DFT results

Formula, Symmetry, Case, Functional, Remark, Result
In4NP3 (11-20), R3m, 4.1 Å film, DFT-PBEsol, -, EA 3.70 eV
SrZn2Sb2 (10-11), P-3m1, 10.4 Å film, DFT-PBEsol, -, EA 3.90 eV
Al3NPAs, P3m1, "Se at the As position (SeAs) (site 2 of 2), 1 in 8", DFT-r2SCAN, "doubtful: the moment doesn't fit the electron count, so bands are partly filled on this k-mesh", calculated maximum bandgap in the neighbourhood of the Fermi energy 0.204 eV; calculated gap between the highest occupied and lowest unoccupied levels 0.000 eV
TiHfCN, P4/mmm, under +0.5% of biaxial strain in the (001) plane (on the ordered crystal's own axes), DFT-PBE, -, electronic density of states near the Fermi level (within about 0.4 eV) 0.293 states/eV per atom